Simulation summary

Task: estimate the MACE-MPA-0 (machine-learned potential) result for CdZn3Be4S2Te6 (Fmm2).
Answer: transverse speed of sound in a polycrystal 2.211 km/s and elastic Debye temperature 253.0 K

Task: estimate the GGA-PBEsol result for FrAsSe3 (P21).
Answer: transverse speed of sound in a polycrystal 1.100 km/s and elastic Debye temperature 113.4 K

Task: estimate the GGA-PBEsol result for MgCd3S3Se (Cm).
Answer: transverse speed of sound in a polycrystal 1.948 km/s and elastic Debye temperature 223.5 K

Task: estimate the GGA-PBEsol result for Co8Fe (I4/mmm).
Answer: transverse speed of sound in a polycrystal 3.437 km/s and elastic Debye temperature 521.7 K

Q: What does SevenNet-l3i5 (machine-learned potential) give for Al10Ni4LuGd (C2/m)?
A: The transverse speed of sound in a polycrystal is 2.564 km/s and the elastic Debye temperature is 338.4 K.

Q: What does r²SCAN give for CuGdO3 (Pnma)?
A: The transverse speed of sound in a polycrystal is 2.821 km/s and the elastic Debye temperature is 414.2 K.

Task: estimate the SevenNet-0 (machine-learned potential) result for Cd4HfSn3O12 (P-1).
Answer: transverse speed of sound in a polycrystal 2.995 km/s and elastic Debye temperature 427.9 K

Task: estimate the GGA-PBEsol result for NbW2Mo (Immm).
Answer: transverse speed of sound in a polycrystal 2.932 km/s and elastic Debye temperature 387.3 K

Q: What does PET-OMat-S (machine-learned potential) give for NpY3Sb4 (Pm-3m)?
A: The transverse speed of sound in a polycrystal is 2.138 km/s and the elastic Debye temperature is 227.5 K.

Task: estimate the MACE-MPA-0 (machine-learned potential) result for W2Au10ZnPd3 (Amm2).
Answer: transverse speed of sound in a polycrystal 1.466 km/s and elastic Debye temperature 191.4 K

Q: What does r²SCAN give for Ti3Ta4HfSi4 (Amm2)?
A: The transverse speed of sound in a polycrystal is 3.640 km/s and the elastic Debye temperature is 475.1 K.

Q: What does MACE-MPA-0 (machine-learned potential) give for Zn8AuCd3Ca4 (Cm)?
A: The transverse speed of sound in a polycrystal is 1.866 km/s and the elastic Debye temperature is 224.7 K.

Task: estimate the PET-OMat-S (machine-learned potential) result for NiCoMo2Ge2 (Pmc21).
Answer: transverse speed of sound in a polycrystal 3.097 km/s and elastic Debye temperature 432.8 K

Q: What does r²SCAN give for Fe3MnHf4 (P4/mmm)?
A: The transverse speed of sound in a polycrystal is 2.605 km/s and the elastic Debye temperature is 342.1 K.

Q: What does r²SCAN give for Al2BPAs2 (P3m1)?
A: The transverse speed of sound in a polycrystal is 3.797 km/s and the elastic Debye temperature is 469.5 K.

Q: What does MACE-MPA-0 (machine-learned potential) give for Al3Co8B (P422)?
A: The transverse speed of sound in a polycrystal is 2.332 km/s and the elastic Debye temperature is 348.9 K.

Task: estimate the GGA-PBEsol result for HgZnBeCdTe4 (I-4).
Answer: transverse speed of sound in a polycrystal 1.816 km/s and elastic Debye temperature 196.4 K

Q: What does GGA-PBEsol give for PbSnCd2P4 (I-4)?
A: The transverse speed of sound in a polycrystal is 2.244 km/s and the elastic Debye temperature is 252.6 K.

Task: estimate the r²SCAN result for NbTiZrSb (I4/mmm).
Answer: transverse speed of sound in a polycrystal 2.924 km/s and elastic Debye temperature 359.6 K

Q: What does PET-OMat-S (machine-learned potential) give for Co4Ti3ZrGe4 (Pm)?
A: The transverse speed of sound in a polycrystal is 3.175 km/s and the elastic Debye temperature is 434.1 K.

Q: What does r²SCAN give for AgCuK4Sb2 (C2/m)?
A: The transverse speed of sound in a polycrystal is 1.615 km/s and the elastic Debye temperature is 166.7 K.

Task: estimate the GGA-PBEsol result for AgYSSe (P21).
Answer: transverse speed of sound in a polycrystal 2.304 km/s and elastic Debye temperature 272.4 K

Q: What does MACE-MPA-0 (machine-learned potential) give for Ti2EuBaO5 (I4mm)?
A: The transverse speed of sound in a polycrystal is 3.269 km/s and the elastic Debye temperature is 448.5 K.

Task: estimate the Stillinger-Weber (force field) result for Cd4SeS2Te (Cm).
Answer: transverse speed of sound in a polycrystal 2.400 km/s and elastic Debye temperature 262.6 K

Task: estimate the PET-OMat-S (machine-learned potential) result for Al6GaInCo8 (Fmmm).
Answer: transverse speed of sound in a polycrystal 3.397 km/s and elastic Debye temperature 491.1 K

Q: What does EAM (force field) give for PdNiPt4Fe8 (Amm2) (remark: doubtful: it relaxed to a cell whose proportions differ from the given one's by over 8%)?
A: The transverse speed of sound in a polycrystal is 1.994 km/s and the elastic Debye temperature is 289.4 K.

Q: What does PET-OMat-S (machine-learned potential) give for Ni8Si7Ge (R3)?
A: The transverse speed of sound in a polycrystal is 2.414 km/s and the elastic Debye temperature is 358.7 K.

Task: estimate the SevenNet-l3i5 (machine-learned potential) result for Ga2Ni5Co (I4/mmm).
Answer: transverse speed of sound in a polycrystal 2.776 km/s and elastic Debye temperature 411.4 K

Task: estimate the GGA-PBEsol result for IrCo3Ti4As4 (P-43m).
Answer: transverse speed of sound in a polycrystal 3.286 km/s and elastic Debye temperature 443.9 K

Q: What does SevenNet-0 (machine-learned potential) give for GaHg2CuTe3S (Cm)?
A: The transverse speed of sound in a polycrystal is 1.271 km/s and the elastic Debye temperature is 137.7 K.

Task: estimate the GGA-PBEsol result for In5Cl3I2 (C2/m) (remark: doubtful: it relaxed to a cell whose proportions differ from the given one's by over 8%).
Answer: transverse speed of sound in a polycrystal 0.887 km/s and elastic Debye temperature 92.70 K

Task: estimate the Stillinger-Weber (force field) result for Cd4Zn2S5Se (P1).
Answer: transverse speed of sound in a polycrystal 2.734 km/s and elastic Debye temperature 315.8 K